r2SCAN meta-GGA gives ZnTiN2 (zinc titanium nitride) (I-42d, No. 122) a single-crystal elastic constant C11 of 223 GPa, a single-crystal elastic constant C12 of 139 GPa, a single-crystal elastic constant C13 of 149 GPa, a single-crystal elastic constant C33 of 235 GPa, a single-crystal elastic constant C44 of 87.7 GPa and a single-crystal elastic constant C66 of 79.5 GPa. r²SCAN and HSE06 gives Cr4AlCuS8 (F-43m, No. 216) a single-crystal elastic constant C11 of 152 GPa, a single-crystal elastic constant C12 of 71.8 GPa and a single-crystal elastic constant C44 of 53.7 GPa. r2SCAN meta-GGA gives Mg3CrN4 (Pmn21) a single-crystal elastic constant C44 of 67.0 GPa, a single-crystal elastic constant C55 of 71.6 GPa and a single-crystal elastic constant C66 of 54.6 GPa. r2SCAN meta-GGA predicts that AlRuFeTa (F-43m, No. 216) has a single-crystal elastic constant C11 of 445 GPa, a single-crystal elastic constant C12 of 148 GPa and a single-crystal elastic constant C44 of 148 GPa. r²SCAN and PBEsol+U predicts that Cr4GaNiS8 (F-43m, No. 216) has a single-crystal elastic constant C11 of 155 GPa, a single-crystal elastic constant C12 of 63.0 GPa and a single-crystal elastic constant C44 of 52.3 GPa. r²SCAN+rVV10 and r²SCAN gives C10H24BrN2NaO5 (C2, No. 5) a single-crystal elastic constant C44 of 7.0 GPa, a single-crystal elastic constant C55 of 4.9 GPa, a single-crystal elastic constant C66 of 8.8 GPa, a single-crystal elastic constant C15 of 2.1 GPa, a single-crystal elastic constant C25 of 0.8 GPa and a single-crystal elastic constant C35 of -0.8 GPa. r²SCAN+rVV10 and r²SCAN gives Ga2TeSe2 (Cc, No. 9) a single-crystal elastic constant C46 of -1.4 GPa. r2SCAN meta-GGA gives AlGa2N3 (Imm2, No. 44) a single-crystal elastic constant C44 of 171 GPa, a single-crystal elastic constant C55 of 171 GPa and a single-crystal elastic constant C66 of 68.9 GPa. r2SCAN meta-GGA predicts that Y(HCO2)3 (yttrium(III) formate) (R3m, No. 160) has a single-crystal elastic constant C11 of 152 GPa, a single-crystal elastic constant C12 of 80.6 GPa, a single-crystal elastic constant C13 of 55.5 GPa, a single-crystal elastic constant C33 of 140 GPa, a single-crystal elastic constant C44 of 37.1 GPa and a single-crystal elastic constant C14 of -8.2 GPa. r²SCAN+rVV10 and r²SCAN predicts that In2S3 (indium sulphide) (I41md, No. 109) has a single-crystal elastic constant C11 of 50.2 GPa, a single-crystal elastic constant C12 of 8.6 GPa, a single-crystal elastic constant C13 of 9.8 GPa, a single-crystal elastic constant C33 of 38.0 GPa, a single-crystal elastic constant C44 of 13.3 GPa and a single-crystal elastic constant C66 of 4.1 GPa. r2SCAN meta-GGA gives HgCu2SiSe3S (Cm, No. 8) a single-crystal elastic constant C46 of -0.7 GPa. r2SCAN meta-GGA predicts that Cd2OS (Cm, No. 8) has a single-crystal elastic constant C11 of 113 GPa, a single-crystal elastic constant C12 of 54.5 GPa, a single-crystal elastic constant C13 of 58.5 GPa, a single-crystal elastic constant C22 of 107 GPa, a single-crystal elastic constant C23 of 57.5 GPa and a single-crystal elastic constant C33 of 78.4 GPa. r2SCAN meta-GGA predicts that Ag3P11 (Cm, No. 8) has a single-crystal elastic constant C44 of 37.9 GPa, a single-crystal elastic constant C55 of 32.1 GPa, a single-crystal elastic constant C66 of 33.3 GPa, a single-crystal elastic constant C15 of 4.1 GPa, a single-crystal elastic constant C25 of -0.5 GPa and a single-crystal elastic constant C35 of 0.0 GPa. r2SCAN meta-GGA gives BiGeF7 (P21) a single-crystal elastic constant C44 of 24.8 GPa, a single-crystal elastic constant C55 of 29.6 GPa, a single-crystal elastic constant C66 of 63.0 GPa, a single-crystal elastic constant C15 of 7.7 GPa, a single-crystal elastic constant C25 of 8.7 GPa and a single-crystal elastic constant C35 of -5.8 GPa. r2SCAN meta-GGA predicts that TiMnIrSi (F-43m) has a single-crystal elastic constant C11 of 457 GPa, a single-crystal elastic constant C12 of 160 GPa and a single-crystal elastic constant C44 of 131 GPa. r2SCAN meta-GGA gives RhSi3P3 (P21) a single-crystal elastic constant C11 of 281 GPa, a single-crystal elastic constant C12 of 38.8 GPa, a single-crystal elastic constant C13 of 70.0 GPa, a single-crystal elastic constant C22 of 299 GPa, a single-crystal elastic constant C23 of 53.7 GPa and a single-crystal elastic constant C33 of 285 GPa.